DFT results

DFT-HSE06 gives SrCu₂O₄ in P4/mnc, no. 128 a calculated minimum direct energy gap of 3.49 eV, a calculated density of 4.68 g cm⁻³ and an E_compound − E_competing phases of 83 meV/atom.
DFT-r2SCAN predicts that Er₃PdCu in R3, no. 146 has a calculated density of 9.67 g cm⁻³, an E_compound − E_competing phases of 39 meV/atom and a D(E_F) of 1.06 per eV per atom.
DFT-r2SCAN predicts that the (10-13) surface of TiPd3 in P63/mmc has an E_vac − E_F of 4.6 eV.
DFT-r2SCAN gives VMo7 in P4/mmm an E_form of -0.1 eV/atom.
r²SCAN+rVV10 gives Li₇Ag₂As₃ in Cc, no. 9 a rigidity modulus of 30 GPa and a Young modulus of 76 GPa.
rev-vdW-DF2 predicts that BaMgPbAs₂ in R3̄m, no. 166 has an energy per unit area required to peel a layer from the bulk of 26.6 meV/Å².
r²SCAN+rVV10 gives BiInSe₃ in P321, no. 150 a calculated density of 6.57 g cm⁻³, an E_compound − E_competing phases of 18 meV/atom and a crystal binding energy relative to isolated atoms of 3.20 eV/atom.
DFT-r2SCAN gives SrCa₂GeS₄ in P3₁, no. 144 a net magnetic moment μ of 0.0 μ_B/atom.
DFT-r2SCAN gives Co16Al14SiB in Amm2 a cell volume per atom of 11 Å³ per atom.
DFT-HSE06 predicts that ThTeSe in Pnma, no. 62 has a calculated minimum direct energy gap of 0.59 eV and a calculated band gap with SOC of 0.29 eV.
r²SCAN+rVV10 gives BeReON2H in R3m an E_form of -1.2 eV/atom.
r²SCAN+rVV10 gives BaLa5AlSnO2 in P4/mmm an incompressibility of 67 GPa.